Compound & Symmetry & Theory & Remark & Magnetic moment per atom [μB per atom] \\
\hline
monoclinic Cu2HgSiSeS3 & Cm & HSEsol & - & 0.00 \\
orthorhombic K2AgVSe4 & Fddd & DFT-r2SCAN & - & 0.00 \\
rhombohedral Tb7RhBr12 & R-3 & DFT-HSE06 & 4f moments left out & 0.00 \\
In2BiP & I-42d & HSE06+D3 & - & 0.00 \\
tetragonal potassium bismuthate & I4/mcm & DFT-r2SCAN & - & 0.00 \\
orthorhombic Sc5Si4 & Cmce & DFT-r2SCAN & - & 0.00 \\
rhombohedral Zn3Ga2O6 & R3m & DFT-r2SCAN & - & 0.00 \\
monoclinic Tb3Co2Ge4 & C2/m & DFT-r2SCAN & 4f moments left out & 0.00 \\